DyCs3F6 (C2/m); DFT (r2SCAN); ΔHf -3.58 eV atom⁻¹